{"formula": "amorphous SiO2 with 4.1 OH per nm²", "case": "band of the C-C stretch of CH3 bonded to C (mixed with the rock of CH3 bonded to C; N-C stretch of CH3 bonded to N; the higher in wavenumber of 2 such; one mode per cell) at the reacting site after the step (O)2Hf(NEtMe)2* + H2O → (O)2Hf(NEtMe)(OH)* + HNEtMe (earlier: Hf(NEtMe)4 binds at O-H and loses NEtMe as HNEtMe, then the grafted group loses NEtMe as HNEtMe to another O-H), 1.5 nm² cell", "xc": "rev-vdW-DF2", "remark": "not checked against measurements; one small patch, and a learned potential made the glass; the product may have lower forms", "infrared intensity (per cell, field normal to the surface) [km/mol]": 49}